First-principles data

At the r²SCAN with HSE06 band edges level, the O vacancy (VO) in K$_3$ErSi$_3$O$_8$(OH)$_2$ (Pnma, No. 62) (defect on 8d at 0.13, 0.02, 0.91, under the growth conditions where it forms most easily) (remark: further charges may be stable) shows a formation energy at the VBM for charge state +2 of -3.90 eV and a formation energy at the VBM for charge state 0 of 1.96 eV.

At the HSE level, a substitutional S impurity at the O site (SO) in Au$_2$(Se$_2$O$_5$)(SeO$_3$)$_2$ (C2/c, No. 15) (Wyckoff position 8f (0.1, 0.01, 0.5)) shows a (2+/0) thermodynamic transition level above the valence band edge of 1.28 eV and a (2+/0) thermodynamic transition level below the conduction band edge of 1.70 eV.

According to r²SCAN, the (100) Mg$_3$NF$_3$ surface (Pm$\bar{3}$m, No. 221) (terminated by MgF$_2$ over Mg$_2$NF and, on the other side, terminated by Mg$_2$NF over MgF$_2$) has a mean E$_{surf}$ of 0.90 J m-2, an occupied surface-state energy relative to the VBM of 0.35 eV, an offset of the empty surface band minimum below the bulk CBM of 0.82 eV and an average of the principal surface stresses (mean of both faces, tension positive) of 2.4 N/m.

According to HSE, a substitutional Cl impurity at the S site (ClS) in AgCuS (Pnma, No. 62) has a (+/-) thermodynamic transition level above the valence band edge of 0.85 eV and a (+/-) thermodynamic transition level below the conduction band edge of 0.37 eV.

According to r²SCAN with HSE06 band edges, a P antisite on the Si site (PSi) in MgSiP$_2$ (Pna2$_1$, No. 33) (remark: further charges may be stable) has a (+/-) thermodynamic transition level above the valence band edge of 1.79 eV and a (+/-) thermodynamic transition level below the conduction band edge of 0.75 eV.

At the r²SCAN level, the (111) Ni$_3$Al$_7$ surface (Im$\bar{3}$m, No. 229) (terminated by Al over Ni$_3$Al$_3$) shows a workfunction of 4.17 eV.

According to r²SCAN+rVV10 with HSE06 band edges, Er on In's site in In2AlAs3 (I-4m2) (in the growth that favours it most) has a formation energy at the VBM for charge state 0 of 1.76 eV.

According to r²SCAN+rVV10 with HSE06 band edges, a substitutional K impurity at the Ba site (KBa) in rock-salt BaTe (Fm$\bar{3}$m, No. 225) (remark: further charges may be stable) has a number of unpaired spins in charge state 0 of 1 and a number of unpaired spins in charge state -1 of 0.00.

At the r²SCAN+rVV10 level, a neutral Bi vacancy in TlBiTe2 (R-3m) (Bi-rich) shows an unrelaxed formation energy E$_f$ of 2.41 eV.

At the r²SCAN level, the (40$\bar{1}$) CoZr$_2$S$_4$ surface (Cm, No. 8) (terminated by 2 S over 2 Zr and, on the other side, terminated by CoS$_2$ over Co) shows a mean E$_{surf}$ of 0.46 J m-2 and an average of the principal surface stresses (mean of both faces, tension positive) of 0.2 N/m.

At the PBE0 level, C on Si's site next to interstitial O in alpha-quartz SiO2 (P3221) (remark: C_Si–O_i(-2) is lower with its parts further apart) shows a pair binding energy (positive means attraction) for C$_{\mathrm{Si}}^{0}$ + O$_{\mathrm{i}}^{2-}$ ⇌ (C$_{\mathrm{Si}}$-O$_{\mathrm{i}}$)$^{2-}$ of 0.24 eV.

At the r²SCAN level, the (001) CeYbS$_3$ surface (Cmcm, No. 63) (terminated by S over Yb) shows a workfunction of 5.07 eV.